| crystal | space group | system | functional | remark | result |
|---|---|---|---|---|---|
| Sn2S3Se | - | sheet | r2SCAN-L | - | conduction-band effective mass 0.38 mₑ |
| CuAgSn6 | R-3, no. 148 | - | DFT (r2SCAN) | without LO-TO splitting | ω_max(Γ) 190 cm⁻¹ |
| In4BiSe3 | I4/mmm, no. 139 | - | DFT (PBEsol) | - | heat of formation -0.33 eV/atom |
| Cd2Hg2STe3 | P3m1, no. 156 | +1% biaxial strain in the (0001) plane | hybrid DFT (HSE06) | - | calculated minimum direct energy gap 0.279 eV; ΔE vs. the undeformed cell 1.488 meV per atom; average in-plane stress (tensile positive) 0.737 GPa |